First-principles data

| compound | system | functional | remark | ¹⁷O C_Q [MHz] | asymmetry parameter η of the electric field gradient tensor |
|---|---|---|---|---|---|
| amorphous phase of In-Ga-Zn-O with 4:2:3 cation stoichiometry | O atom (bonded to 1 In and 2 Ga; 3.70 Å from the defect) at an O vacancy (charge +2; the missing O was bonded to 1 Ga and 2 Zn; nearest metals Zn at 2.0 Å, Ga at 2.1 Å, Zn at 2.3 Å, In at 3.5 Å and Ga at 3.6 Å) | r²SCAN | such values missed their lab check; a learned potential made the glass | 4.55 | 0.40 |